## ordered Mg0.8Cd0.2Te (P21, no. 4)
r2SCAN+rVV10 results
net spin moment: 0.0 Bohr magnetons per atom

## bismite (Bi2O3), ion: Cu, by: interstitial, directions: 1
HSE06 (on a learned potential's structures, which DFT didn't relax again where its forces were small, with any size correction from that potential's own relaxations, and in HSE06's lattice) results
HSE06 migration barrier of interstitial Cu along the lowest-energy path: 0.8 eV

## strontium tantalum nitride (SrTaN2) (P4/nmm, no. 129)
DFT (r2SCAN) results
cell volume per atom: 16 Å³ per atom

## cesium sodium phosphide (CsNa2P11) (P21, no. 4)
DFT (r2SCAN) results
net spin moment: 0.0 Bohr magnetons per atom

## ordered Ba1.5Sr0.5Ge (P21/m, no. 11)
DFT (PBEsol) results
E_f: -0.6 eV per atom

## MnFe2Sn3 (Cmmm), interstitial H
DFT (r2SCAN) results
H binding energy (one added atom): -0.11 eV
effective volume of one added hydrogen atom: 0.7 Å³
change in total magnetization of the cell upon insertion of one H atom: 0.04 μB
total moment difference M_tot(host) − M_tot(host + one H atom): -0.04 μB

## calcium neodymium ruthenium oxide (CaNd3Ru4O12) (Pm, no. 6), (30-1) face
DFT (r2SCAN) results
surface energy: 1.5 J/m^2

## U5Ge3 (I4/mcm)
DFT (PBEsol) results
E_f: -0.1 eV per atom
experiment: U5Ge3 (P63/mcm): formation enthalpy = -56.2 kcal/mol (298 K)